DFT results

We ran HSE06 on MgO (F-43m) and found that its calculated smallest direct gap is 5.192 eV. When MgO (magnesia, Fm-3m) is measured, the band gap is 7.8 eV.